Calculated properties

Within DFT-PBEsol, post-perovskite NaIrO₃ (relaxed using the r2SCAN functional, a the shortest axis and b the longest) is found to have a ballistic conductance per unit area across the (111) plane of 0.648 ×10¹⁵ S/m². Within DFT-HSE06, LaNiSb (P6₃/mmc) (cell and coordinates from the r²SCAN meta-GGA) is found to have a ballistic conductance per unit area across the (0001) plane of 0.0874 ×10¹⁵ S/m², a ballistic conductance per unit area across the (10-10) plane of 0.167 ×10¹⁵ S/m², a ballistic conductance per unit area across the (11-20) plane of 0.166 ×10¹⁵ S/m² and a ballistic conductance per unit area across the (10-11) plane of 0.159 ×10¹⁵ S/m². Within RPBE, YRh₅ (P6/mmm) (remark: not checked against measurements; the lattice has imaginary phonons at 295 K in one or more functionals) is found to have a ballistic conductance per unit area across the (0001) plane of 1.12 ×10¹⁵ S/m², a ballistic conductance per unit area across the (10-10) plane of 0.855 ×10¹⁵ S/m², a ballistic conductance per unit area across the (11-20) plane of 0.889 ×10¹⁵ S/m², a ballistic conductance per unit area across the (10-11) plane of 1.09 ×10¹⁵ S/m² and an average Sharvin conductance per unit area over all plane orientations of 1.01 ×10¹⁵ S/m². Within r2SCAN with spin–orbit coupling, SrAu₅ (P6/mmm) (remark: not checked against measurements) is found to have a ballistic conductance per unit area across the (0001) plane of 0.643 ×10¹⁵ S/m², a ballistic conductance per unit area across the (10-10) plane of 0.408 ×10¹⁵ S/m², a ballistic conductance per unit area across the (11-20) plane of 0.423 ×10¹⁵ S/m², a ballistic conductance per unit area across the (10-11) plane of 0.585 ×10¹⁵ S/m² and an average Sharvin conductance per unit area over all plane orientations of 0.515 ×10¹⁵ S/m². Within DFT-PBEsol, ScRhGe (Pnma) (after r2SCAN structural relaxation, unit cell with b < a < c) is found to have a ballistic conductance per unit area across the (111) plane of 0.310 ×10¹⁵ S/m². LaNi₂Si (R-3m) was studied in LAK (remark: not checked against measurements), where its ballistic conductance per unit area across the (0001) plane equals 0.366 ×10¹⁵ S/m², its ballistic conductance per unit area across the (10-10) plane equals 0.733 ×10¹⁵ S/m², its ballistic conductance per unit area across the (11-20) plane equals 0.717 ×10¹⁵ S/m², its ballistic conductance per unit area across the (10-11) plane equals 0.731 ×10¹⁵ S/m² and its average Sharvin conductance per unit area over all plane orientations equals 0.635 ×10¹⁵ S/m². Within RPBE, θ-TaN (P-6m2) (remark: not checked against measurements) is found to have a ballistic conductance per unit area across the (0001) plane of 0.0278 ×10¹⁵ S/m², a ballistic conductance per unit area across the (10-10) plane of 0.0405 ×10¹⁵ S/m², a ballistic conductance per unit area across the (11-20) plane of 0.0406 ×10¹⁵ S/m², a ballistic conductance per unit area across the (10-11) plane of 0.0360 ×10¹⁵ S/m² and an average Sharvin conductance per unit area over all plane orientations of 0.0368 ×10¹⁵ S/m². Ta3AlC2 (P63/mmc) (r2SCAN structure) was studied in DFT-r2SCAN, where its ballistic conductance per unit area across the (0001) plane equals 0.0823 ×10¹⁵ S/m², its ballistic conductance per unit area across the (10-10) plane equals 0.0992 ×10¹⁵ S/m², its ballistic conductance per unit area across the (11-20) plane equals 0.100 ×10¹⁵ S/m² and its ballistic conductance per unit area across the (10-11) plane equals 0.0990 ×10¹⁵ S/m². Within DFT-PBEsol, YRu₃B₂ (P6/mmm) (cell and coordinates from the r²SCAN meta-GGA) is found to have a ballistic conductance per unit area across the (0001) plane of 0.749 ×10¹⁵ S/m², a ballistic conductance per unit area across the (10-10) plane of 0.578 ×10¹⁵ S/m², a ballistic conductance per unit area across the (11-20) plane of 0.576 ×10¹⁵ S/m² and a ballistic conductance per unit area across the (10-11) plane of 0.727 ×10¹⁵ S/m². Within DFT-r2SCAN, Nb₅Ga₁₃ (Cmmm) (geometry optimized at the r²SCAN level, axis convention c < a < b) is found to have a ballistic conductance per unit area across the (111) plane of 0.290 ×10¹⁵ S/m². Within DFT-PBEsol, L12 NbZn₃ (Pm-3m) (cell and coordinates from the r²SCAN meta-GGA) is found to have a ballistic conductance per unit area across the (001) plane of 0.495 ×10¹⁵ S/m², a ballistic conductance per unit area across the (110) plane of 0.510 ×10¹⁵ S/m² and a ballistic conductance per unit area across the (111) plane of 0.486 ×10¹⁵ S/m². D019 ZrNi3 (P63/mmc) (r2SCAN structure) was studied in LAK, where its ballistic conductance per unit area across the (0001) plane equals 0.296 ×10¹⁵ S/m², its ballistic conductance per unit area across the (10-10) plane equals 0.148 ×10¹⁵ S/m², its ballistic conductance per unit area across the (11-20) plane equals 0.148 ×10¹⁵ S/m² and its ballistic conductance per unit area across the (10-11) plane equals 0.235 ×10¹⁵ S/m². fluorite-type PtSn₂ (cell and coordinates from the r²SCAN meta-GGA) was studied in LAK, where its ballistic conductance per unit area across the (001) plane equals 0.444 ×10¹⁵ S/m², its ballistic conductance per unit area across the (110) plane equals 0.466 ×10¹⁵ S/m² and its ballistic conductance per unit area across the (111) plane equals 0.491 ×10¹⁵ S/m². ZrBi (Cmcm) (structure optimized with r2SCAN, axes chosen so that c > b > a) was studied in DFT-HSE06, where its ballistic conductance per unit area across the (001) plane equals 0.274 ×10¹⁵ S/m², its ballistic conductance per unit area across the (100) plane equals 0.243 ×10¹⁵ S/m², its ballistic conductance per unit area across the (010) plane equals 0.198 ×10¹⁵ S/m², its ballistic conductance per unit area across the (110) plane equals 0.237 ×10¹⁵ S/m², its ballistic conductance per unit area across the (101) plane equals 0.244 ×10¹⁵ S/m² and its ballistic conductance per unit area across the (011) plane equals 0.234 ×10¹⁵ S/m². C15 MgCu₂ was studied in TASK (remark: not checked against measurements), where its ballistic conductance per unit area across the (001) plane equals 0.927 ×10¹⁵ S/m², its ballistic conductance per unit area across the (110) plane equals 0.971 ×10¹⁵ S/m², its ballistic conductance per unit area across the (111) plane equals 0.911 ×10¹⁵ S/m² and its average Sharvin conductance per unit area over all plane orientations equals 0.947 ×10¹⁵ S/m². SrZn5 (Pnma) (r2SCAN structure, axes b < c < a) was studied in DFT-PBEsol, where its ballistic conductance per unit area across the (001) plane equals 0.383 ×10¹⁵ S/m², its ballistic conductance per unit area across the (100) plane equals 0.386 ×10¹⁵ S/m², its ballistic conductance per unit area across the (010) plane equals 0.402 ×10¹⁵ S/m², its ballistic conductance per unit area across the (110) plane equals 0.393 ×10¹⁵ S/m², its ballistic conductance per unit area across the (101) plane equals 0.394 ×10¹⁵ S/m² and its ballistic conductance per unit area across the (011) plane equals 0.399 ×10¹⁵ S/m². Within LAK, La3TiBi5 (P63/mcm) (r2SCAN structure) (remark: without dispersion, so weakly bound layers or chains may lie too far apart) is found to have a ballistic conductance per unit area across the (0001) plane of 0.292 ×10¹⁵ S/m², a ballistic conductance per unit area across the (10-10) plane of 0.133 ×10¹⁵ S/m², a ballistic conductance per unit area across the (11-20) plane of 0.134 ×10¹⁵ S/m² and a ballistic conductance per unit area across the (10-11) plane of 0.261 ×10¹⁵ S/m². Within r2SCAN with spin–orbit coupling, LaB₂C₂ (P4/mbm) (cell and coordinates from the r²SCAN meta-GGA) is found to have a ballistic conductance per unit area across the (001) plane of 0.334 ×10¹⁵ S/m², a ballistic conductance per unit area across the (100) plane of 0.479 ×10¹⁵ S/m², a ballistic conductance per unit area across the (110) plane of 0.482 ×10¹⁵ S/m², a ballistic conductance per unit area across the (101) plane of 0.391 ×10¹⁵ S/m² and a ballistic conductance per unit area across the (111) plane of 0.411 ×10¹⁵ S/m². Within DFT-r2SCAN, SrSi₂ (P4₃32) (cell and coordinates from the r²SCAN meta-GGA) (remark: its Fermi surface is small, so slight doping could change this greatly; it has a gap, or nearly one, in some functional, so may be no metal) is found to have a ballistic conductance per unit area across the (001) plane of 0.0263 ×10¹⁵ S/m², a ballistic conductance per unit area across the (110) plane of 0.0273 ×10¹⁵ S/m² and a ballistic conductance per unit area across the (111) plane of 0.0277 ×10¹⁵ S/m². Within DFT-PBEsol, Hf₃Ni₂Si₃ (Cmcm) (structure optimized with r2SCAN, axes chosen so that c > b > a) is found to have a ballistic conductance per unit area across the (111) plane of 0.343 ×10¹⁵ S/m². Within DFT-HSE06, YPt₂Si (Pnma) (r2SCAN-optimized geometry, lattice parameters a > b > c) is found to have a ballistic conductance per unit area across the (111) plane of 0.289 ×10¹⁵ S/m². Zr₃Cu₄Si₂ (P-62m) (cell and coordinates from the r²SCAN meta-GGA) was studied in DFT-HSE06, where its ballistic conductance per unit area across the (0001) plane equals 0.235 ×10¹⁵ S/m², its ballistic conductance per unit area across the (10-10) plane equals 0.227 ×10¹⁵ S/m², its ballistic conductance per unit area across the (11-20) plane equals 0.226 ×10¹⁵ S/m² and its ballistic conductance per unit area across the (10-11) plane equals 0.248 ×10¹⁵ S/m². TaReSi (Ima2) (geometry optimized at the r²SCAN level, axis convention c < a < b) was studied in DFT-r2SCAN, where its ballistic conductance per unit area across the (111) plane equals 0.154 ×10¹⁵ S/m². Within LAK, Sc3Cu4Si4 (Immm) (r2SCAN structure, axes a < b < c) is found to have a ballistic conductance per unit area across the (111) plane of 0.308 ×10¹⁵ S/m². Within DFT-HSE06, A15 Ta₃Sn (cell and coordinates from the r²SCAN meta-GGA) is found to have a ballistic conductance per unit area across the (001) plane of 0.591 ×10¹⁵ S/m², a ballistic conductance per unit area across the (110) plane of 0.621 ×10¹⁵ S/m² and a ballistic conductance per unit area across the (111) plane of 0.626 ×10¹⁵ S/m². Within DFT-r2SCAN, LuTe₃ (Cmcm) (relaxed using the r2SCAN functional, a the shortest axis and b the longest) (remark: without dispersion, so weakly bound layers or chains may lie too far apart) is found to have a ballistic conductance per unit area across the (111) plane of 0.413 ×10¹⁵ S/m². LuRhSn (P-62m) (cell and coordinates from the r²SCAN meta-GGA) was studied in DFT-PBEsol, where its ballistic conductance per unit area across the (0001) plane equals 0.509 ×10¹⁵ S/m², its ballistic conductance per unit area across the (10-10) plane equals 0.349 ×10¹⁵ S/m², its ballistic conductance per unit area across the (11-20) plane equals 0.353 ×10¹⁵ S/m² and its ballistic conductance per unit area across the (10-11) plane equals 0.492 ×10¹⁵ S/m². Lu₅Ni₂In₄ (Pbam) (geometry optimized at the r²SCAN level, axis convention c < a < b) was studied in DFT-PBEsol, where its ballistic conductance per unit area across the (001) plane equals 0.468 ×10¹⁵ S/m², its ballistic conductance per unit area across the (100) plane equals 0.290 ×10¹⁵ S/m², its ballistic conductance per unit area across the (010) plane equals 0.217 ×10¹⁵ S/m², its ballistic conductance per unit area across the (110) plane equals 0.282 ×10¹⁵ S/m², its ballistic conductance per unit area across the (101) plane equals 0.473 ×10¹⁵ S/m² and its ballistic conductance per unit area across the (011) plane equals 0.468 ×10¹⁵ S/m². LiB (P63/mmc) was studied in DFT-r2SCAN (remark: not checked against measurements; the lattice has imaginary phonons at 295 K in one or more functionals), where its ballistic conductance per unit area across the (0001) plane equals 0.760 ×10¹⁵ S/m², its ballistic conductance per unit area across the (10-10) plane equals 0.205 ×10¹⁵ S/m², its ballistic conductance per unit area across the (11-20) plane equals 0.209 ×10¹⁵ S/m², its ballistic conductance per unit area across the (10-11) plane equals 0.574 ×10¹⁵ S/m² and its average Sharvin conductance per unit area over all plane orientations equals 0.427 ×10¹⁵ S/m². Sr₂Pd₃P₃ (Immm) (structure optimized with r2SCAN, axes chosen so that c > b > a) was studied in DFT-PBEsol, where its ballistic conductance per unit area across the (111) plane equals 0.330 ×10¹⁵ S/m². Within DFT-PBEsol, Sc₃RhC₄ (Immm) (structure optimized with r2SCAN, axes chosen so that c > b > a) (remark: the lattice has imaginary phonons at 295 K in one or more functionals) is found to have a ballistic conductance per unit area across the (111) plane of 0.515 ×10¹⁵ S/m². SrPdCd₂ (Cmcm) (relaxed using the r2SCAN functional, a the shortest axis and b the longest) was studied in DFT-r2SCAN, where its ballistic conductance per unit area across the (001) plane equals 0.564 ×10¹⁵ S/m², its ballistic conductance per unit area across the (100) plane equals 0.481 ×10¹⁵ S/m², its ballistic conductance per unit area across the (010) plane equals 0.318 ×10¹⁵ S/m², its ballistic conductance per unit area across the (110) plane equals 0.482 ×10¹⁵ S/m², its ballistic conductance per unit area across the (101) plane equals 0.522 ×10¹⁵ S/m² and its ballistic conductance per unit area across the (011) plane equals 0.506 ×10¹⁵ S/m².